Q: What does r2SCAN give for monoclinic PtZrSTeSe₂ (space group Cm, No. 8) (remark: doubtful: it includes the strain energy of another functional's geometry)?
A: The mixing energy relative to ZrPtSSe₃ and ZrPtSTe₃ in the Pm structure is 22.37 meV/atom.

Task: estimate the r2SCAN result for orthorhombic ZnInTlSiTe₄ (space group I222, No. 23) (under uniaxial strain of +0.5% in the [100] direction).
Answer: theoretical E_g^dir 0.477 eV

Q: What does r2SCAN+D3(BJ)-ATM give for rhombohedral Ag₃K₂CsSb₂ (space group R-3m, No. 166)?
A: The theoretical energy band gap is 1.39 eV.

Task: estimate the r2SCAN+SOC result for Ca4PNBr2 (space group P2/m).
Answer: formation enthalpy -1.70 eV per atom

Task: estimate the r2SCAN result for orthorhombic NiFeMn₂ (space group Pmm2, No. 25) (remark: without LO-TO splitting).
Answer: maximum zone-center phonon frequency (no LO-TO splitting) 333 cm-1

Q: What does r2SCAN give for orthorhombic ScYN₂ (space group Pmmn, No. 59) (+1.5% biaxial (001) strain at constant perpendicular cell length) (remark: doubtful: two programs disagree under PBEsol)?
A: The lowest zone-center optical phonon frequency (negative if imaginary) is 59.78 cm-1.

Task: estimate the HSE06 result for tetragonal RhCaN (space group P4/mmm, No. 123).
Answer: density of electronic states g(E) within roughly 0.4 eV on either side of the Fermi level 0.293 states/eV per atom

Q: What does PBEsol give for rhombohedral SnHfCd₂O₆ (space group R3, No. 146) (+1.5% isotropic strain within the (0001) plane)?
A: The strain-induced change in total energy is 5.522 meV/atom and the mean in-plane stress (negative in compression) is 4.683 GPa.

Task: estimate the PBEsol result for orthorhombic Ru₄LaCaP₄ (space group Cmmm, No. 65) (remark: doubtful: it relaxed to a cell whose proportions differ from the given one's by over 8%).
Answer: bulk modulus B 124 GPa

Task: estimate the revTPSS result for orthorhombic In₂S₂Te (space group Immm, No. 71).
Answer: density of electronic states g(E) within roughly 0.2 eV on either side of the Fermi level 0.226 states/eV per atom

Task: estimate the r2SCAN result for trigonal AlIn₇N₈ (space group P3m1, No. 156).
Answer: lowest zone-center optical phonon frequency (negative if imaginary) 39.15 cm-1, c-axis κ_lat at 300 K 32.21 W m⁻¹ K⁻¹ and direction-averaged lattice contribution to the thermal conductivity at 300 K with every element isotopically pure 48.67 W m⁻¹ K⁻¹

Q: What does AM05 give for rhombohedral SrRbCsSe₂O₈ (space group R3m, No. 160)?
A: The CBM effective mass is 0.50 m_0.

Task: estimate the PBEsol result for rhombohedral ZnCd₃Se₄ (space group R3m, No. 160) (at 2 GPa) (remark: without LO-TO splitting).
Answer: maximum zone-center phonon frequency (no LO-TO splitting) 231 cm-1

Task: estimate the vdW-DF-cx result for rhombohedral AlScN₂ (space group R-3m, No. 166) (at 7.5 GPa).
Answer: mean atomic volume 9.6 A^3/atom

Q: What does LDA give for MoPt2-type Ni₂Cr (remark: doubtful: it includes the strain energy of another functional's geometry)?
A: The formation enthalpy is -0.05 eV per atom.

Q: What does rVV10 give for trigonal VZrI₆ (space group P-31m, No. 162) (at 2 GPa) (remark: not the ground state)?
A: The mean atomic volume is 33.9 A^3/atom.

Task: estimate the PBEsol result for monoclinic RhTa (space group P2₁/m, No. 11).
Answer: density of electronic states g(E) within roughly 0.2 eV on either side of the Fermi level 0.680 states/eV per atom, avg. Fermi velocity v_F 4.571 10⁵ m/s, isotropic shear modulus μ (Hill approximation) 87.17 GPa, E_VRH 234.4 GPa, direction-averaged ω_p 5.453 eV and orientationally averaged ρλ figure of merit 9.195 10⁻¹⁶ Ω m²

Task: estimate the r2SCAN result for tetragonal PbHgCuAgTe₄ (space group I-4, No. 82) (remark: without LO-TO splitting).
Answer: maximum zone-center phonon frequency (no LO-TO splitting) 163 cm-1

Task: estimate the PBEsol result for ZrRhPdCu (space group Pmmm).
Answer: bulk modulus B 194 GPa

Q: What does AM05 give for NaYO2 (space group P63/mmc)?
A: The ⟨ε_∞⟩ is 3.583, the long-wavelength refractive index n_∞ averaged over polarisation directions is 1.893 and the extraordinary minus ordinary refractive index is -0.236.

Q: What does LDA give for monoclinic Ru₂ZnCa₂ (space group C2/m, No. 12)?
A: The density of electronic states g(E) within roughly 0.4 eV on either side of the Fermi level is 0.522 states/eV per atom.

Task: estimate the rev-vdW-DF2 result for AsH (space group P21/m).
Answer: ρ 3.708 g/cm3, b 3.797 angstrom, length of lattice vector c 4.334 angstrom, interaxial angle β in the conventional cell 101.8 degrees and average first-shell bond length around the As site 1.538 angstrom

Task: estimate the r2SCAN result for tetragonal Cu₄FeS₄ (space group I-42m, No. 121) (at 1.5 GPa).
Answer: volume change -1.671 %

Task: estimate the B3PW91 result for hexagonal tungsten silicide (space group P6₂22, No. 180).
Answer: theoretical energy band gap 0.85 eV
Experiment gives WSi2 (hexagonal, P6222) a band gap of 0.4 eV (film, resistivity vs temperature).